Calculated properties

1. ThLa [Pm-3m], on the lattice of ThDy: PBEsol mean distance to the closest neighbouring atom 3.376 Å, average nearest-neighbor distance at the 8-coordinate La site 3.376 Å